First-principles data

GdIrAl2 (Cmcm) by DFT (r2SCAN) -> ΔE_f -0.89 eV per atom
Bi₂CaPd₃ (C2/m, monoclinic) by DFT (r2SCAN) -> ΔE_f -0.52 eV per atom